Computed values

| Formula | Functional | Remark | Q along [1-10] (formation + migration) [eV] | Q along [33-2] (formation + migration) [eV] | Activation energy in the easiest direction minus the bulk value [eV] | Minimum Q_gb plus segregation energy, relative to lattice diffusion [eV] |
|---|---|---|---|---|---|---|
| O diffusion along the Σ11 [1-10] symmetric tilt boundary with a (113) boundary plane in fcc Cu | r2SCAN | this method missed its lab check | 0.74 | 0.94 | 0.14 | -0.54 |